DFT-r2SCAN run on Na4Y3MnS8 (space group R-3m) finished: saturation magnetization = 0.13 T, spin polarisation at the Fermi level = 100 %
DFT-r2SCAN run on NiPd6Pt2 (space group C2/m) finished: saturation magnetization = 0.30 T, spin polarisation at the Fermi level = -39 %
DFT-r2SCAN run on LaNi2Pt (space group R-3m) finished: saturation magnetization = 0.075 T, spin polarisation at the Fermi level = -44 %
DFT-r2SCAN run on BaAgF4 (space group C2/c) finished: saturation magnetization = 0.12 T
r2SCAN+U run on AgCu2PdF8 (space group C2/m) finished: saturation magnetization = 0.057 T, spin polarisation at the Fermi level = 16 %
r2SCAN+U run on NpPuO5 (space group C2/c) finished: saturation magnetization = 0.52 T
r2SCAN+U run on Cs2NbV3F12 (space group R-3m) finished: saturation magnetization = 0.38 T
DFT-r2SCAN run on VCo2Ni8 (space group C2/m) finished: saturation magnetization = 0.70 T, spin polarisation at the Fermi level = -47 %
r2SCAN+U run on AcCo2PaO6 (space group R-3) finished: saturation magnetization = 0.45 T
r2SCAN+U run on Zr15VO32 (space group P1) finished: saturation magnetization = 0.021 T
r2SCAN+rVV10 run on ScCr2Te4 (space group C2/m) finished: saturation magnetization = 0.44 T, spin polarisation at the Fermi level = 100 %
r2SCAN+rVV10 run on ScPuCl6 (space group C2/m) finished: saturation magnetization = 0.27 T